Computed values

formula	symmetry	method	result
TaFeAs	F-43m	r²SCAN	NN Fe–As separation 2.45 angstrom; NN Ta–Fe separation 2.45 angstrom
Ga₃PtSc₂	#25	r²SCAN	nearest-neighbour spacing d(Ga–Ga) 2.47 angstrom; NN Pt–Ga separation 2.48 angstrom; NN Sc–Ga separation 2.90 angstrom; NN Sc–Pt separation 2.90 angstrom
Pd₂RhY₈	#12	r²SCAN	NN Y–Pd separation 2.79 angstrom; NN Y–Rh separation 2.91 angstrom
CrAcLaN₄	#11	r²SCAN	NN Cr–N separation 1.71 angstrom; NN La–N separation 2.48 angstrom; NN Ac–N separation 2.66 angstrom
Sn₃Rh₄NiLa₂	#115	r²SCAN	NN Ni–Rh separation 2.60 angstrom; NN Rh–Sn separation 2.60 angstrom; NN La–Rh separation 3.31 angstrom
YLa₆Ca	#123	r²SCAN	nearest-neighbour spacing d(La–La) 3.74 angstrom; NN La–Y separation 3.74 angstrom; NN Ca–La separation 3.78 angstrom
Ni₃Y₂Si₂	#12	r²SCAN	NN Ni–Si separation 2.30 angstrom; NN Y–Si separation 2.90 angstrom
La8N5	C2/m	r²SCAN	NN La–N separation 2.51 angstrom
Ba2Sr3GaAl5	P-6m2	r²SCAN	nearest-neighbour spacing d(Al–Al) 2.70 angstrom; NN Sr–Al separation 3.40 angstrom; NN Sr–Ga separation 3.40 angstrom; NN Ba–Al separation 3.64 angstrom
Y₃CeLi₄Se₈	#166	r²SCAN	NN Li–Se separation 2.81 angstrom; NN Y–Se separation 2.87 angstrom; NN Ce–Se separation 2.94 angstrom
Cs2Ag(CO3)2	C2/m	r²SCAN	NN C–O separation 1.25 angstrom; NN Ag–O separation 2.16 angstrom; NN Cs–O separation 3.00 angstrom
In₃Pd₂La₂	#12	r²SCAN	NN Pd–In separation 2.76 angstrom; NN La–Pd separation 3.05 angstrom
Al₄Zn₃AuCa₂	#115	r²SCAN	NN Zn–Al separation 2.50 angstrom; NN Au–Al separation 2.56 angstrom; NN Ca–Zn separation 3.21 angstrom
Nb₂Ba₄TeO₁₂	#160	r²SCAN	NN Nb–O separation 1.83 angstrom; NN Te–O separation 1.88 angstrom; NN Ba–O separation 2.70 angstrom
AgCoSe₂O₈	#12	r²SCAN+U	NN Se–O separation 1.63 angstrom; NN Co–O separation 2.00 angstrom; NN Ag–O separation 2.12 angstrom
Al₂GaSr₂	#12	r²SCAN	NN Ga–Al separation 2.54 angstrom; NN Sr–Al separation 3.29 angstrom
AlPt₆Fe₅	#65	r²SCAN	nearest-neighbour spacing d(Fe–Fe) 2.61 angstrom; NN Pt–Al separation 2.61 angstrom; NN Fe–Pt separation 2.62 angstrom
KCo(SO4)2	C2/m	r²SCAN+U	NN S–O separation 1.45 angstrom; NN Co–O separation 1.97 angstrom; NN K–O separation 2.82 angstrom
Al₂AuLa	#63	r²SCAN	nearest-neighbour spacing d(Al–Al) 2.68 angstrom; NN Au–Al separation 2.71 angstrom; NN La–Au separation 3.10 angstrom
CaCoNpO6	P-31c	r²SCAN+U	NN Co–O separation 1.91 angstrom; NN Np–O separation 2.01 angstrom; NN Ca–O separation 2.36 angstrom
calcium metatantalate	#225	r²SCAN	NN Ta–O separation 1.97 angstrom; NN Ca–O separation 2.78 angstrom
BiSe2	C2/m	r²SCAN+rVV10	nearest-neighbour spacing d(Se–Se) 2.38 angstrom; NN Bi–Se separation 2.69 angstrom
Ga₈Cu₃Y₃	#71	r²SCAN	NN Cu–Ga separation 2.51 angstrom; NN Y–Ga separation 3.00 angstrom
BaPt4Sn2	I4/mcm	r²SCAN	nearest-neighbour spacing d(Pt–Pt) 2.73 angstrom; NN Pt–Sn separation 2.78 angstrom; NN Ba–Pt separation 3.29 angstrom
InTlCd₂La₄	#166	r²SCAN	NN La–Cd separation 3.41 angstrom; NN La–In separation 3.42 angstrom; NN La–Tl separation 3.42 angstrom
Ni₉Sc₂Ba	#166	r²SCAN	nearest-neighbour spacing d(Ni–Ni) 2.38 angstrom; NN Sc–Ni separation 2.80 angstrom; NN Ba–Ni separation 2.85 angstrom
KSbI₄	#12	r²SCAN+rVV10	NN Sb–I separation 3.01 angstrom; NN K–I separation 3.46 angstrom
Ba2ZnSc(BO3)3	P-1	r²SCAN	NN B–O separation 1.37 angstrom; NN Zn–O separation 1.92 angstrom; NN Sc–O separation 2.07 angstrom; NN Ba–O separation 2.67 angstrom
Ce₂I₃Br₂	#12	r²SCAN+U	NN Ce–Br separation 3.05 angstrom; NN Ce–I separation 3.30 angstrom
Ca2Pt6Ge3	P-62m	r²SCAN	NN Pt–Ge separation 2.41 angstrom; NN Ca–Pt separation 3.00 angstrom
NbInNiSe₃	#11	r²SCAN	NN Ni–Se separation 2.36 angstrom; NN Nb–Se separation 2.51 angstrom; NN In–Se separation 3.00 angstrom
HfZrRh6	P4/mmm	r²SCAN	NN Hf–Rh separation 2.76 angstrom; nearest-neighbour spacing d(Rh–Rh) 2.76 angstrom; NN Zr–Rh separation 2.77 angstrom